Task: estimate the PBEsol ΔSCF on HSE06 geometries result for an Al atom (bonded to 1 F at 1.71 Å and 4 O at 1.82 to 2.05 Å; bonded to the added F; 2.2 Å into the amorphous Al2O3 from the interface) at an As dangling bond (backed by one As, one Ga and one In) with added F (charge -1; spin moment 1 μB; 0.2 Å into the In0.5Ga0.5As from the interface) in a stack of As-terminated In0.5Ga0.5As(001) capped with Al2O3 (remark: atoms' shifts narrowly missed their lab check; one small model of the interface; the alloy is an ordered stand-in; the passivant doesn't stay bonded at the defect; the defect has rebonded away from its first site; the frozen core made Al's shifts 12% off in test molecules).
Answer: Al 2p binding-energy shift excluding final-state screening, vs. the same atom with no defect -0.95 eV and final-state component of the Al 2p CLS vs. the same atom in the defect-free cell 0.07 eV

Q: What does PBEsol ΔSCF on HSE06 geometries give for an Al atom (bonded to 4 O at 1.76 to 1.95 Å and 1 Zr at 3.20 Å; 1.8 Å from the defect's centre; 1.0 Å into the amorphous Al2O3 from the interface) at an O vacancy (charge +1; spin moment 1 μB; 0.5 Å into the amorphous Al2O3 from the interface) in a stack of amorphous ZrO2 on amorphous Al2O3 (remark: atoms' shifts narrowly missed their lab check; one small model of the interface; the frozen core made Al's shifts 12% off in test molecules)?
A: The initial-state part of ΔE_B(Al 2p) w.r.t. the mean E_B of interior sites in amorphous Al2O3 with the defect absent is 0.04 eV.